First-principles data

PbGe (Cm), at 3 GPa by r²SCAN => cell volume per atom 29.7 Å3/atom
LuAl2Si2 (P-3m1), -0.8% biaxial strain in the (0001) plane by mBEEF => cell volume per atom 18.9 Å3/atom